{"compound": "Pb₅Sn₂Te₇", "space_group": "Immm, No. 71", "system": "Immm atomic arrangement with 43% mixed pairs", "method": "DFT (r2SCAN)", "ΔE relative to the Immm ordered structure (48% unlike pairs) [meV per atom]": -0.063}